First-principles data

BaPt2S3 (space group P4_12_12, No. 92), hole self-trapping; r2SCAN (remark: no self-trapped carrier was found); polaron binding energy 0.00 eV